With HISS, we obtain for a Si vacancy near the interface of SiO2 on relaxed Si0.5Ge0.5(001) (0.8 Å into the Si0.5Ge0.5 from interface 2, at a site bonded to 1 Ge + 2 O + 1 Si) (remark: one site in one model; one charge is only metastable; includes a wider rearrangement of the stack; the same calculation in HSE06 missed its lab check) a thermodynamic charge transition level ε(+2/+1) referenced to the Si0.5Ge0.5 valence band maximum of -0.29 eV.